Calculated properties

We ran MACE-MPA-0 (machine-learned potential) on orthorhombic HfZr5Au2Ag (space group Fmm2) ((001)-plane biaxial strain: +1.5%) and found that its volume is 21 Å³/atom.